| Crystal | Case | Functional | Remark | Fermi level above the conduction band edge [eV] |
|---|---|---|---|---|
| InSb:Te (F-43m, N_Te = 4.5×10²⁰ cm⁻³, 3.12% of Sb sites) | ordered doping with neutral centers, lattice parameters constrained to undoped r2SCAN+rVV10 values, excluding spin-orbit coupling | HSE06 on r²SCAN geometries | not checked against measurements; the sampled k-points may miss some valleys | 0.983 |